Computed values

* MgAlSc$_8$Cd$_2$Zn$_4$ [#10]: N12 (remark: doubtful: it includes the strain energy of another functional's geometry) E$_f$ -0.27 eV/atom
* BaTlO$_6$I [#149]: MACE-MPA-0 (machine-learned potential) E$_f$ -1.29 eV/atom
* In$_3$Al$_3$P$_2$As$_4$ [#156]: DFT-r2SCAN E$_f$ -0.49 eV/atom
* CaMnCl6 [R-3]: DFT-HSE06 E$_f$ -1.41 eV/atom